DFT results

Ga2SeS [R3m], +1% uniaxial strain along [1-100] | LDA | calculated lowest direct bandgap 0.838 eV
MgHgO2 [Pmmn] | GGA-PBEsol | volume 12.3 Å^3/atom
TiNb$_2$RuN$_4$ [P$\bar{3}$m1, #164], on the lattice of TiMo2RuN4 | r²SCAN (remark: doubtful) | room-temperature resistivity 115.3 μΩ-cm
LiLa$_2$CuO$_2$S$_2$ [P$\bar{4}$m2, #115], +1.6% biaxial strain in the (100) plane, other dimensions held | SevenNet-0 (machine-learned potential) | strain-induced change in total energy 4.564 meV per atom | direction-averaged in-plane stress σ$_{ip}$ (positive for tension) 2.541 GPa
Pt$_3$Se$_8$ [R$\bar{3}$, #148] | HISS | calculated band-gap energy 0.00 eV
ZrCuGa$_2$ [P4/mmm, #123], at 1.5 GPa | HISS | calculated band-gap energy 0.00 eV
Ti$_3$TaO [Pm$\bar{3}$m, #221] | LDA+U (remark: without LO-TO splitting) | highest Γ-point phonon frequency 577 1/cm
MnCoSe2 [P-4m2] | LDA (VWN) (remark: doubtful) | calculated band-gap energy 0.00 eV
CaPdBi [F$\bar{4}$3m, #216] | MS-B86bl | volume 26.1 Å^3/atom
CaGaAlSe$_2$S$_2$ [P2$_1$, #4], +1.6% biaxial strain in the (010) plane | r2SCAN+D3(BJ)-ATM | volume 24.8 Å^3/atom
AlGe$_2$Sb [I$\bar{4}$2d, #122], -0.8% biaxial strain in the (001) plane | HSE06 | ε$_{zz}$ (z normal to the (001) plane) 0.655 %
BaCdIn$_3$ [I$\bar{4}$m2, #119], +1% uniaxial strain along [100] | GGA-PBEsol | volume 28.5 Å^3/atom